DFT results

At the r2SCAN, from the Fermi surface level, Ca2Pd2Be in Immm shows a mean plasma frequency of 5.09 eV.
According to r2SCAN meta-GGA, the cesium zinc antimonide CsZnSb₂ in P2₁/c, no. 14 has a formation energy of -0.35 eV per atom.